Computed values

amorphous In-Zn-O with In:Zn = 2:1, O atom (bonded to 3 In; 3.52 Å from the defect) at interstitial H (charge -1; as H on metal; nearest metals In at 1.7 Å, Zn at 1.8 Å, In at 2.1 Å, In at 3.3 Å and In at 3.4 Å) by LAK on r²SCAN geometries (remark: such values missed their lab check; a learned potential made the glass; usually not the lowest form at this charge) => quadrupole coupling C_Q of ¹⁷O 4.03 MHz
cubic Y2O3 (No. 206), zinc atom occupying an yttrium lattice site, at the Y site with 6 O neighbors (average distance 2.28 Å), spin moment 1 μB in the -2 charge state and 0 μB in the -3 charge state by HISS (remark: it has rearranged away from the named sites; one charge is never the lowest (negative U); the host also self-traps holes; such values missed their lab check) => vertical emission energy if radiative (hole capture at charge -3) 4.35 eV
perovskite SrHfO3 with 1 Bi for Sr and 1 Na for Sr in 8 formula units, lowest arrangement found, stress-free, space group P1 by HSE06 on r²SCAN+rVV10 geometries (remark: not checked against measurements; functionals give different space groups) => theoretical band gap 5.4 eV
an extra C atom in amorphous Ti42C17N41, mean over cells, no tunneling by PBEsol + harmonic transition-state theory on rescaled r²SCAN geometries and vibrations (remark: not checked against measurements; the glass itself settled at a site, which makes this unsure; a most stable site has a host atom moved to another place, and a lower one may have been missed; an unconverged hop may be higher; the glass itself settled at a saddle, which makes this unsure; one hop may have a higher saddle; exchange with the host's own atoms wasn't searched, and may be easier; for H in metallic glasses such barriers are mostly above the measured ones; a learned potential made the glass; may be off by several orders of magnitude) => log10 of the diffusivity in m²/s (25 °C) -55.4, log10 of the diffusivity in m²/s (100 °C) -45.6, log10 of the diffusivity in m²/s (400 °C) -28.3
Sc–N bond cleavage in Sc(OH)F(H2O)-NHSc(OH)2(H2O) (a cluster model of ScN) by HF in aqueous solution, with 3 extra explicit water molecules and 1 M etchant, route where the new group first attaches to the metal by ωB97M-V/SMD//B3LYP-D4 (remark: this method missed its lab check; includes the metal's uptake of water; the metal may hold too few waters; forms with a further bridge, which can be much lower, were left out) => Gibbs energy of the reactant complex relative to the separated reactants (25 °C) -102.4 kJ/mol, Gibbs energy of the first transition state relative to the separated reactants (Sc-F forms, 25 °C) -80.3 kJ/mol, Gibbs energy of the intermediate relative to the separated reactants (with the bond whole and a new group other than water on the metal, 25 °C) -128.6 kJ/mol, Gibbs energy of the second transition state relative to the separated reactants (Sc-N breaks and H transfer, 25 °C) -86.7 kJ/mol, Gibbs energy of the product complex relative to the separated reactants (25 °C) -190.8 kJ/mol
(2×1)-reconstructed Si(100) surface with each dimer atom capped by a single H, etch step Br2(g) → Br (on a further Si and a further Si) + Br (on a further Si), with the surface's Si-Si parted (the first reaction of Br2 near the Si-Si back bond of (*Si)2SiBr2; once the site has reacted with 1 HBr), supercell cross-section 1.18 nm² by transition-state theory on rev-vdW-DF2//r²SCAN+rVV10 (remark: r2SCAN+rVV10 missed its lab check on barriers; a lower path may exist; another bond may react more easily) => log10 of the rate of crossing the barrier in s⁻¹ (from the gas at 1 Torr, per free site, 25 °C) 2.3, log10 of the rate of crossing the barrier in s⁻¹ (from the gas at 1 Torr, per free site, 250 °C) 2.1, log10 of the rate of crossing the barrier in s⁻¹ (from the gas at 1 Torr, per free site, 600 °C) 2.1, log10 of the rate constant of crossing the barrier in s⁻¹ (from the adsorbed state, 25 °C) 5.7, log10 of the rate constant of crossing the barrier in s⁻¹ (from the adsorbed state, 250 °C) 8.4, log10 of the rate constant of crossing the barrier in s⁻¹ (from the adsorbed state, 600 °C) 9.8
m-HfO2, osmium atom occupying a hafnium lattice site, charge 0, spin 1, about C1 symmetry, nucleus: Os with 6 O at 1.94 to 2.17 Å, part of the defect and with the most spin by HSE06 (remark: transition-metal guests' couplings missed their lab check; much of the isotropic part may be the PAW potential's error; the PAW potential made test molecules' isotropic parts too large; the orbital term is left out, and may be large; the isotropic part lacks core polarization; in a test radical the isotropic part was over 25% off the all-electron value) => isotropic ¹⁸⁹Os hyperfine coupling a -300 MHz
amorphous In-Ga-Zn-O (In:Ga:Zn = 3:2:1), O atom (neighbours In at 2.18 Å (which has 5 O), In at 2.26 Å (6 O), In at 2.28 Å (6 O), In at 2.32 Å (5 O); 2.53 Å from the defect) at an O vacancy (charge +2; the missing O was bonded to 4 In; nearest metals In at 2.3 Å, In at 2.4 Å, In at 2.6 Å, In at 2.7 Å and Ga at 3.3 Å), 1 eV broadening, energies calibrated against the measured ZnO peak by r²SCAN with half a core hole (remark: not checked against measurements; a learned potential made the glass; the structure isn't a minimum in HSE06) => peak cross-section of the O K-edge absorption (1st of 3 peaks) 1.06 Mb, peak cross-section of the O K-edge absorption (2nd of 3 peaks) 0.68 Mb, peak cross-section of the O K-edge absorption (3rd of 3 peaks) 0.94 Mb